DFT results

[SG4] Rb2K2Sr3CaSb4 in Fmm2 (remark: doubtful: it includes the strain energy of another functional's geometry): energy of mixing from RbKCa2Sb2 and RbKSr2Sb2 in the P4mm structure = 2.522 meV/atom